Simulation summary

Within DFT-PBEsol, caesium tribromide (Pnma) is found to have a mean atomic volume of 38.5 Å³ per atom.
A (100)-oriented surface of Rh₂LaP₂ (I4/mmm) (film 6.2 angstroms in thickness) was studied in PET-OMAD-S (machine-learned potential), where its γ_surf equals 1.34 J/m².
Within DFT (LDA), a (010)-oriented surface of ZnZr₂Si (Amm2) (film 5.7 angstroms in thickness) (remark: doubtful: it includes the strain energy of another functional's geometry) is found to have a γ_surf of 2.38 J/m².
Within PET-OMat-S (machine-learned potential), Ni₃Pd₂PtFe₄ (P4mm) is found to have a lowest optical-branch frequency at the BZ center (negative for an imaginary mode) of 50.45 1/cm.
As substituting for Te (next to 4 Hg) in CdHgSeTe (P-4m2) (1 in 8) was studied in PBEsol+D3(BJ), where its substitution energy equals 0.90 eV.
Within PET-OMat-S (machine-learned potential), a (010)-oriented surface of ZnAu₃Y₃Mg₂ (Amm2) (film 19.5 angstroms in thickness) is found to have a γ_surf of 1.09 J/m².
Ti2AlC MAX phase (P63/mmc) was studied in DFT (LDA), where its average DOS within approximately ±0.4 eV of the Fermi level equals 0.393 states/eV per atom.
Within PET-OMat-S+D3(BJ) (machine-learned potential), Bi(Ag) in 3R-silver indium oxide (substitution level 1/7) is found to have a substitution energy of 0.03 eV.
GaAl₂Fe₉ (P3̄m1) was studied in HSE03, where its mean atomic volume equals 12.9 Å³ per atom.
A 2D sheet of Ga₂Se₅ (C2/m) (2-layer-thick film) was studied in HSE06+D3, where its ionization potential equals 5.89 eV.
MoV₇ (R3̄m) was studied in DFT (r2SCAN), where its average DOS within approximately ±0.4 eV of the Fermi level equals 1.431 states/eV per atom.
ReTl₂Cl₂Br₄ (C2/m) was studied in SCAN+rVV10 (remark: not the ground state), where its magnetic moment per atom equals 0.33 Bohr magnetons per atom.